Crystal; Symmetry; Case; Functional; Remark; E_vac − E_VBM [eV]
BiIn3S6; P21/m, No. 11; (10-1) slab; r2SCAN+rVV10; -; 6.34
BiIn2Se4I; Pnma, No. 62; (001) slab; r2SCAN+rVV10; -; 5.73
TmBiTe3; R-3m, No. 166; (0001) slab; r2SCAN+U+rVV10; 4f levels left out; 6.35
LaBN2; P-1, No. 2; (1-10) slab; DFT (r2SCAN); -; 3.83
Na2Te2O5; C2/c, No. 15; (10-1) slab; DFT (r2SCAN); -; 5.35
Ba2CoO4; Pnma; (001) surface; DFT (r2SCAN); -; 3.41
karrooite (MgTi2O5); Cmcm; (023) surface; r2SCAN+rVV10; -; 7.14
Y4Al2O9; P21/c, No. 14; (20-1) slab; DFT (r2SCAN); -; 5.39